Simulation summary

compound; functional; remark; result
LaB6(111) deposited on SrCl2(111); r²SCAN+rVV10; this method failed a lab check: work of separation; work of separation 0.326 J/m²
I4/mcm RbN3(112) on F-43m InP(100); r²SCAN+rVV10; -; "work of separation 0.533 J/m²; shortest distance across 2.42 Å; interface dipole -2.00 eV"
TiO2(101) [P42/mnm] deposited on BaGeO3(001), lattice match 2; r²SCAN+rVV10; -; "work of separation 1.19 J/m²; shortest distance across 2.03 Å"
LiI(100) deposited on As2Se3(010); r²SCAN+rVV10; -; "work of separation 0.263 J/m²; shortest distance across 3.05 Å; interface dipole -0.00852 eV"
Au(111) deposited on Y2C(0001); r²SCAN+rVV10; -; "work of separation 3.61 J/m²; shortest distance across 2.91 Å; contact potential 1.16 eV"
La2Si2O7(011) deposited on ZnSe(110); r²SCAN+rVV10; -; "work of separation 0.591 J/m²; shortest distance across 1.99 Å; interface dipole -1.21 eV"
SnTe(100) deposited on MnTe(10-10); r²SCAN+rVV10; -; "work of separation 0.279 J/m²; shortest distance across 3.61 Å; interface dipole -0.164 eV"
Co2FeSi(110) deposited on CdF2(110), lattice match 2; r²SCAN+rVV10; this method failed a lab check: work of separation; work of separation 1.36 J/m²
MgBr2(0001) deposited on InI(010), lattice match 2; r²SCAN+rVV10; -; "work of separation 0.215 J/m²; shortest distance across 3.70 Å; interface dipole -0.140 eV"
Mo(100) deposited on MgAl2O4(110), lattice match 3; r²SCAN+rVV10; this method failed a lab check: work of separation; work of separation 1.88 J/m²
RuSi(110) deposited on BeTe(110); r²SCAN+rVV10; -; "work of separation 1.28 J/m²; shortest distance across 2.22 Å; interface dipole 0.406 eV"
Pm-3m KMgF3(100) on Pnma CaZrO3(010); r²SCAN+rVV10; -; "work of separation 1.97 J/m²; shortest distance across 1.96 Å; interface dipole 0.138 eV"